Calculated properties

* tetragonal FeIrPt6 intermetallic [#139], (1 0 0) face, d_slab = 9.6 Å: DFT-PBEsol surface formation energy 2.49 J m⁻²
* AgPtAu2Al4 [P21]: MS1 (remark: doubtful: it includes the strain energy of another functional's geometry) ΔE_f -0.59 eV per atom
* β-BiNbO4, Sc_Nb (site 1 of 2), 1 out of 4: DFT-HSE06 substitution energy E_sub 1.79 eV
* TiVCSi [Pmm2], neutral Ti vacancy (4-fold site), 32-atom cell, from the pure elements: DFT-r2SCAN energy of formation 3.55 eV
* rhombohedral La4Zn3Ga intermetallic [#166], (11-20) face, d_slab = 7.8 Å: DFT-r2SCAN density of electronic states g(E) within roughly 0.2 eV on either side of the Fermi level 0.744 states/eV per atom
* rhombohedral Zr3TeSe2 [#155]: DFT-r2SCAN B_0 114 GPa
* ScZrRuAg [P4mm], (110) surface, 9.0 Å film: r²SCAN+D3(BJ) surface formation energy 1.81 J m⁻²
* orthorhombic Y4ZnGa3 intermetallic [#44]: r²SCAN+SOC computed energy gap 0.00 eV